Computed values

orthorhombic CdAg₂SiTe₂Se₂ [Fmm2, No. 42] / r²SCAN+rVV10 and r²SCAN / elastic constant C11 70.7 GPa / elastic constant C12 35.1 GPa / elastic constant C13 44.6 GPa / elastic constant C22 82.0 GPa / elastic constant C23 46.5 GPa / elastic constant C33 62.8 GPa
orthorhombic MgGeN2 [Pna21], holes / r²SCAN with spin–orbit coupling / Seebeck coefficient (1e+18 cm⁻³ doping, 900 K) 781 uV/K / Seebeck coefficient (1e+19 cm⁻³ doping, 900 K) 582 uV/K / Seebeck coefficient (1e+20 cm⁻³ doping, 900 K) 387 uV/K / Seebeck coefficient (1e+21 cm⁻³ doping, 900 K) 208 uV/K
Ta5Sb4 [I4/m] / PBEsol with spin–orbit coupling / resistivity at 300 K with current parallel to a 62 micro-ohm cm / ρ (I ∥ c) at 300 K 40 micro-ohm cm
Pb2Ti3O8 [C2/m], electrons / r²SCAN with spin–orbit coupling / Seebeck coefficient (1e+18 cm⁻³ doping, 900 K) -736 uV/K / Seebeck coefficient (1e+19 cm⁻³ doping, 900 K) -538 uV/K / Seebeck coefficient (1e+20 cm⁻³ doping, 900 K) -343 uV/K / Seebeck coefficient (1e+21 cm⁻³ doping, 900 K) -165 uV/K
GdVO3 [Pnma] / r²SCAN+U / specific heat capacity at 300 K 0.386 J g⁻¹ K⁻¹
monoclinic V₂SnCaO₈ [C2/m, No. 12], calculated at 300 K / r2SCAN / third-order force as a percentage of the second-order force for classical thermal displacements 15 / Γ_4ph as a percentage of Γ_total for heat-carrying phonons 9 / wave-like tunneling share of κL in percent 6
V2SiO4 [Fd-3m], at 600 K / r²SCAN+U / 50% thermal conductivity accumulation frequency at 100 nm grain size 143 cm⁻¹ / 90% thermal conductivity accumulation frequency at 100 nm grain size 270 cm⁻¹
InGa7O12 [P-1] / r2SCAN / mean onsite force constant of the indium atoms 303 N/m / mean onsite force constant of the gallium atoms 323 N/m / mean onsite force constant of the oxygen atoms 252 N/m